Calculations on the neutral point defect V_{Sn} (site 2 of 2) in a sheet of NbSn₃S₈ (niobium tin sulfide) (36-atom host supercell) with r2SCAN yield a D(E) averaged from about 0.4 eV below to about 0.4 eV above E_F of 0.280 states/eV per atom. Calculations on SrPbAl₂O₆ (strontium lead aluminum oxide) (Fm3̄m, #225) with PBEsol+D3(BJ) yield a D(E) averaged from about 0.4 eV below to about 0.4 eV above E_F of 0.583 states/eV per atom, a shear modulus (VRH average) of 89.47 GPa, an E_Hill of 228.6 GPa, a VRH Poisson's ratio of 0.277, a polycrystalline longitudinal sound velocity of 6.419 km s⁻¹ and a transverse wave speed c_T in a polycrystalline solid of 3.563 km s⁻¹. With PBEsol, we obtain for the neutral point defect V_{Pd} in PdBiS (palladium bismuth sulfide) (P2₁3, #198) (24-atom host supercell) a D(E) averaged from about 0.4 eV below to about 0.4 eV above E_F of 0.368 states/eV per atom. With mBEEF, we obtain for intermetallic Pt₁₂GaPbAl₂ (I4/mmm, #139) a D(E) averaged from about 0.4 eV below to about 0.4 eV above E_F of 0.470 states/eV per atom and a mixing energy relative to Pt₆PbAl and Pt₆GaAl in the P4/mmm structure of 14.90 meV/atom.